First-principles data

B2 PdAl [Pm-3m, No. 221], Ga_Pd, 12.5% Ga by DFT (r2SCAN) -> DOS within ~0.4 eV of EF 0.255 states/eV per atom
triclinic Au2GeBi2 [P-1, No. 2], (100) slab, 7.9 Å film by hybrid DFT (HSE06) -> electron work function 4.15 eV